Computed values

- orthorhombic Zn₂PdMg₃ in Cmmm: DFT (r2SCAN) shear elastic modulus 35.9 GPa, modulus of elasticity 92.2 GPa, Poisson coefficient 0.28, crystal density 5.15 g cm⁻³, bulk modulus of elasticity 71.2 GPa, elastic anisotropy index Aᵁ 3.6
- rhombohedral Sc₃Y₂ in R-3m: DFT (r2SCAN) ε′(633 nm) -1.8, imaginary permittivity ε″ at 633 nm 14
- hexagonal Fe₄HfB in P6/mmm: DFT (r2SCAN) magnitude of the Hf spin magnetic moment with spin-orbit coupling 0.42 μB, total spin magnetic moment with spin-orbit coupling 7.85 μB per formula unit
- tetragonal Ti₃Te in I-4: DFT (r2SCAN) average Bader charge of Ti 0.59 e, average Bader charge of Te -1.77 e
- tetragonal Ru₂MoHf₃ in P4/mmm: DFT (r2SCAN) formation energy per atom -0.6 eV/atom
- ZrTi5Pd6 in Cmmm: DFT (r2SCAN) zirconium electric field gradient (Vzz) -3.45 ×10²¹ V/m², EFG asymmetry parameter η at the Zr site 0.02, Zr quadrupolar coupling constant CQ (absolute value) 14.7 MHz, maximum zirconium nuclear quadrupole resonance (NQR) frequency 4.40 MHz
- tetragonal HfSe in I4₁md: DFT (r2SCAN) lightness (L*) 73, a* coordinate in CIELAB color space -1, b* (CIELAB color) 3, C* 3
- FeRhIr4 in Pmmm: DFT (r2SCAN) ħω_p 5.89 eV, Fermi-surface rms average of vF 4.52 ×10⁵ m/s, interconnect figure of merit ρλ 7.09 ×10⁻¹⁶ Ω m², plasma frequency along the direction where it is lowest 4.69 eV, max. plasma freq. 7.43 eV, ρ × λ (best axis) 4.89 ×10⁻¹⁶ Ω m²
- tetragonal AuRhTi₂ in P4/mmm: DFT (r2SCAN) maximum ρλ over the transport axes 22.0 ×10⁻¹⁶ Ω m²
- orthorhombic Ta₃O₇F in Cmmm: DFT (r2SCAN) shear elastic modulus 128 GPa, modulus of elasticity 330 GPa, Poisson coefficient 0.29, crystal density 8.44 g cm⁻³, bulk modulus of elasticity 254 GPa, elastic anisotropy index Aᵁ 1.8
- RbKSc2S4 in P-6m2: DFT (r2SCAN) convex hull distance ΔE_hull 1 meV/atom, crystal binding energy relative to isolated atoms 4.70 eV/atom, crystal density 3.01 g cm⁻³
- Cu12GaAl3 in P4/mmm: DFT (r2SCAN) (remark: metallic, and in good metals electrons carry most of the heat) Pugh's ratio B/G 3.11, longitudinal acoustic velocity 5.25 km s⁻¹, transverse speed of sound 2.49 km s⁻¹, average sound velocity 2.80 km s⁻¹, Debye characteristic temperature 363 K, κL,min 1.1 W/m-K